DFT results

[r2SCAN+rVV10] 4-atom Pt nanocluster on β-Si3N4(10-10) whose surface holds 4.5 NH2 and 4.5 NH per nm², most stable structure located, not reacted with the substrate (remark: this method missed its lab check; an atom lies within the surface; may include a change of the surface itself; rests on an intact structure that is metastable against reacting with the surface; the flat form isn't level): reaction energy for cluster(N) → cluster(N−1) + isolated adatom, all adsorbed = 1.94 eV